First-principles data

## C<sub>14</sub>H<sub>18</sub>CuMo<sub>4</sub>N<sub>10</sub>O<sub>13</sub> (P-1)
r2SCAN+rVV10 results
copper 3d occupation number per atom: 9.2
Cu 3d-band center vs. VBM (occupied states): -2.06 eV
molybdenum 4d occupation number per atom: 3.4
Mo 4d-band center vs. VBM (occupied states): -4.54 eV
carbon 2p occupation number per atom: 2.7
C 2p-band center vs. VBM (occupied states): -4.97 eV

## CaRu<sub>4</sub>B<sub>4</sub> (P4<sub>2</sub>/n), 99Ru Mössbauer parameters
r²SCAN results
Ru isomer shift relative to Ru metal: -0.13 mm/s
quadrupole coupling eQV_zz at the Ru site: 0.90 mm/s
principal EFG component V<sub>zz</sub> at the Ru site: 11.6 ×10²¹ V/m²
η<sub>Q</sub>(Ru): 0.17